Simulation summary

gas-phase dissociation dmbd⁺ → CH3C(CH2)C(CH2)2⁺ + H, parent molecule: 2,3-dimethyl-1,3-butadiene
functional: ωB97M-V//ωB97X-D3(BJ)
remark: not checked against measurements
dissociation energy at 0 K: 3.18 eV

gas-phase dissociation Rh(thd)(CO)⁻ → Rh(thd)⁻ + CO, thd: 2,2,6,6-tetramethyl-3,5-heptanedionato
functional: ωB97M-V//ωB97X-D3(BJ)
remark: not checked against measurements; far from the other functionals; a ground state's spin is unsure; spin-contaminated
dissociation energy at 0 K: 2.92 eV

Cl atom loss from gas-phase MnCl(CO)5⁻ to give Mn(CO)5⁻
functional: ωB97M-V//ωB97X-D3(BJ)
remark: not checked against measurements; far from the other functionals; the double hybrid and the other functionals disagree
dissociation energy at 0 K: 2.35 eV

SFCl⁻(g) → SCl(g) + F⁻(g)
functional: ωB97M-V//ωB97X-D3(BJ)
remark: not checked against measurements
dissociation energy at 0 K: 1.99 eV